According to r2SCAN+rVV10, bis(acetylacetonato)dioxomolybdenum adsorbed on a-Al₂O₃ (7.2 OH/nm²) (2.22 nm² cell) (remark: includes a surface proton's move; one patch of a glass that a learned potential made; the slab has a lower form) has a change in the cell's dipole moment on adsorption (positive if its positive end points outward) of 0.90 e Å and a zero-point correction to the adsorption energy of 0.07 eV.
According to transition-state theory on rev-vdW-DF2//r2SCAN+rVV10, the reaction SiH3(NSi2H6) → SiH3* + NSi2H6* at a full inhibitor layer of aniline (bound by aniline → C6H6N* + ½ H2; 5.4 per nm²) on clean Cu(111) (1.48 nm² cell, gas at 10 Pa) (remark: not checked against measurements; from a constrained structure, not a true saddle; the top may be a constrained point on the way into the layer; with estimated vibrations) has a log10 of the rate constant of the reaction from the adsorbed state in s⁻¹ (250 °C) of -38.9.
According to r2SCAN+rVV10, the reaction WOCl4 → WOCl3* + Cl* at a full inhibitor layer of butanethiol (bound by BuSH → C4H9S* + ½ H2; 6.1 per nm²) on clean W(110) (1.48 nm² cell) (remark: not checked against measurements; the inhibitors move aside, over an unknown barrier; the top may be a constrained point on the way into the layer; the top of the way in, as none of the reaction's own was located) has a transition-state energy (relative to the separated reactants) of 1.92 eV.
At the transition-state theory on rev-vdW-DF2//r2SCAN+rVV10 level, H2 adsorbed on a full inhibitor layer of HCOOH (bound by HCOOH → CHO2* + ½ H2; 5.6 per nm²) on pristine TiN(100) (1.78 nm² cell) (remark: r2SCAN+rVV10 missed its lab check on layers' densities and losses) shows a log10 of the rate constant of molecular desorption in s⁻¹ (150 °C) of 12.8, a log10 of the rate constant of molecular desorption in s⁻¹ (250 °C) of 12.8, a log10 of the rate constant of molecular desorption in s⁻¹ (350 °C) of 12.8 and a log10 of the rate constant of molecular desorption in s⁻¹ (450 °C) of 12.7.
According to transition-state theory on optB88-vdW//r2SCAN+rVV10, the reaction C8H17S* + H* → OctSH at a full inhibitor layer of 1-octanethiol (bound by OctSH + OH* → C8H17S* + H2O; 4.2 per nm²) on a-HfO₂ (6.7 OH/nm²) (1.19 nm² cell) (remark: r2SCAN+rVV10 missed its lab check on layers' densities and losses; one patch of a glass that a learned potential made) has a Arrhenius activation energy of the forward reaction (250 °C) of 0.51 eV, a log10 of the rate constant of the forward reaction in s⁻¹ (250 °C) of 8.5, a log10 of the reverse rate constant in s⁻¹ (250 °C) of 4.3, a Arrhenius activation energy of desorption of the gaseous product (250 °C) of 1.79 eV and a log10 of the rate constant of desorption of the gaseous product in s⁻¹ (250 °C) of 2.7.
According to r2SCAN+rVV10, the reaction O-[C3H9Si]* + Y(MeCp)3 → O-Y(MeCp)2* + [C3H9Si]MeCp (Y(MeCp)3 = tris(methylcyclopentadienyl)yttrium) at a full inhibitor layer of (dimethylamino)trimethylsilane (bound by SiMe3(NMe2) + H* → SiC3H9* + C2H7N; 2.8 per nm²) on a-SiO₂ (4.1 OH/nm²) (1.45 nm² cell) (remark: not checked against measurements; a higher saddle may lie on the way; one patch of a glass that a learned potential made; the slab has a lower form) has a transition-state energy (relative to the separated reactants) of 2.88 eV and an activation barrier (from the adsorbed state) of 3.64 eV.
At the transition-state theory on optB88-vdW//r2SCAN+rVV10 level, the reaction Ru(EtCp)2 → Ru(EtCp)* + EtCp* (Ru(EtCp)2 = bis(ethylcyclopentadienyl)ruthenium) at a full inhibitor layer of (dimethylamino)trimethylsilane (bound by SiMe3(NMe2) → SiC5H14N* + ½ H2; 0.9 per nm²) on bare NiSi(010), in the setting Pnma, whose b is the shortest axis (1.13 nm² cell, gas at 10 Pa) (remark: not checked against measurements; from a constrained structure, not a true saddle; the slab has a lower form; with estimated vibrations) shows a Arrhenius activation energy of the reaction from the adsorbed state (250 °C) of 2.10 eV, a log10 of the rate constant of the reaction from the adsorbed state in s⁻¹ (250 °C) of -7.2, a log10 of the reverse rate constant in s⁻¹ (250 °C) of -8.8 and a log10 of the reaction probability per collision (250 °C) of -12.7.
At the transition-state theory on ωB97M-V//r2SCAN+rVV10 level, tricarbonyl(2,3-dimethylbutadiene)ruthenium adsorbed on H-passivated Si(110) with a single H bonded to every outermost Si atom (1.25 nm² cell, gas at 10 Pa) (remark: not checked against measurements) shows a log10 of the equilibrium fractional coverage by the intact molecule, ignoring reactions (250 °C) of -9.4.
According to r2SCAN+rVV10, tricarbonyl(trimethylenemethane)ruthenium adsorbed on a full inhibitor layer of (dimethylamino)trimethylsilane (bound by SiMe3(NMe2) → SiC3H9* + C2H6N*; 1.1 per nm²) on (2×2)-O/Ru(0001) with 1/4 ML of O at hcp sites (1.76 nm² cell) (remark: the inhibitors move aside, over an unknown barrier) has a shortest distance from the molecule's C to the surface's Ru of 2.14 Å, a height of the precursor's Ru above the undisturbed layer's top heavy atom of -1.7 Å and a net Bader charge of the adsorbed molecule of -1.25 e.
According to transition-state theory on HSE06-D3(BJ)//r2SCAN+rVV10, the reaction Mo(NtBu)2(NMe2)* + H2 → MoH(NtBu)(NHtBu)(NMe2)* on amorphous MoO3 with 4.1 OH per nm² (a model of molybdenum's native oxide), carrying the product of O-H* + Mo(NtBu)2(NMe2)2 → O-Mo(NtBu)2(NMe2)* + HNMe2 (1.46 nm² cell, gas at 10 Pa) (remark: not checked against measurements; from a constrained structure, not a true saddle; one patch of a glass that a learned potential made; with estimated vibrations) has a log10 of the rate constant of the reaction from the adsorbed state in s⁻¹ (250 °C) of 0.4.
At the rev-vdW-DF2//r2SCAN+rVV10 level, the reaction Ir(MeCp)(chd) → Ir(MeCp)* + chd (Ir(MeCp)(chd) = (1,3-cyclohexadiene)(methylcyclopentadienyl)iridium) on amorphous Si₃N₄, surface groups: 4.3 NH₂/nm² + 4.3 NH/nm² (1.16 nm² cell) (remark: not checked against measurements; its edge-sharing tetrahedra may be unusually reactive; one patch of a glass that a learned potential made; the slab has a lower form) shows a reaction energy (from the separated reactants to the adsorbed products) of 1.67 eV, a reaction energy (from the separated reactants to the separated products) of 2.00 eV and a desorption energy of the gaseous product of 0.33 eV.
At the transition-state theory on rev-vdW-DF2//r2SCAN+rVV10 level, the reaction [C4H9S]* + MoCl5 → Cl* + [C4H9S]MoCl4* at a full inhibitor layer of butanethiol (bound by BuSH → C4H9S* + ½ H2; 5.0 per nm²), less one molecule per cell, on (110)-oriented Mo with a (2×1) superstructure of O in threefold hollows (one O per two surface Mo atoms) (1.82 nm² cell, gas at 10 Pa) (remark: not checked against measurements; each molecule is taken to wait as the bound ion; from a constrained structure, not a true saddle; the adsorbed precursor is ionized, so this holds only at about one per cell; the reference layer relaxed to a lower form; the top may be a constrained point on the way into the layer; with estimated vibrations) shows a log10 of the rate constant of the reaction from the adsorbed state in s⁻¹ (400 °C) of 9.2.
According to r2SCAN+rVV10, the reaction Mo(cht)(CO)3 → C10H7MoO3* + H* (by C-H scission, on the surface's metal atoms; Mo(cht)(CO)3 = tricarbonyl(cycloheptatriene)molybdenum) on clean distorted cubic-phase TaN(100) (1.54 nm² cell) (remark: not checked against measurements; its electronic state is in doubt; the ideal slab's distortion is peculiar to this cell) has a reaction energy (from the separated reactants to the adsorbed products) of -3.86 eV.
According to transition-state theory on rev-vdW-DF2//r2SCAN+rVV10, the reaction O-H* + HfCpCl3 → O-HfCl3* + CpH (HfCpCl3 = trichloro(cyclopentadienyl)hafnium) on native-oxide model for ruthenium consisting of a disordered RuO₂ layer on Ru(0001) with 3.8 OH per square nanometre (1.57 nm² cell, gas at 10 Pa) (remark: this method missed its lab check on sticking probabilities; a structure isn't fully relaxed; its electronic state is in doubt; one patch of a glass that a learned potential made) has a log10 of the reverse rate constant in s⁻¹ (250 °C) of 8.9 and a log10 of the reaction probability per collision (250 °C) of -0.2.
At the transition-state theory on r2SCAN+rVV10 level, the reaction Ru(EtCp)* + H2 → RuH* + EtCpH on amorphous WO3 with 4.1 OH per nm² (a model of tungsten's native oxide), carrying the product of O-H* + Ru(EtCp)(NC4H4) → O-Ru(EtCp)* + pyrrole (1.46 nm² cell, gas at 10 Pa) (remark: not checked against measurements; a structure isn't fully relaxed; one patch of a glass that a learned potential made; the reference surface relaxed to a lower form; with estimated vibrations) shows a Arrhenius activation energy of desorption of the gaseous product (250 °C) of 3.40 eV, a log10 of the prefactor of desorption of the gaseous product in s⁻¹ (250 °C) of 18.9 and a log10 of the rate constant of desorption of the gaseous product in s⁻¹ (250 °C) of -13.8.
At the transition-state theory on rev-vdW-DF2//r2SCAN+rVV10 level, the reaction Co(CO)3(NO) → Co(CO)3* + NO* on clean Co(0001) (0.84 nm² cell, gas at 10 Pa) (remark: this method missed its lab check on sticking probabilities; with estimated vibrations) shows a log10 of the rate constant of the reaction from the adsorbed state in s⁻¹ (250 °C) of 9.4.
At the transition-state theory on rev-vdW-DF2//r2SCAN+rVV10 level, the reaction Ru(dmbd)(CO)3 → Ru(dmbd)(CO)2* + CO (Ru(dmbd)(CO)3 = tricarbonyl(2,3-dimethylbutadiene)ruthenium) on 4H-SiC(0001), with one H on each top Si atom (0.98 nm² cell, gas at 10 Pa) (remark: this method missed its lab check on sticking probabilities; on the hexagonally stacked one of this polytype's two terraces) shows a Arrhenius activation energy of the reaction from the adsorbed state (250 °C) of 1.71 eV, a log10 of the rate constant of the reaction from the adsorbed state in s⁻¹ (250 °C) of -2.9, a log10 of the reverse rate constant in s⁻¹ (250 °C) of 9.9 and a log10 of the reaction probability per collision (250 °C) of -17.5.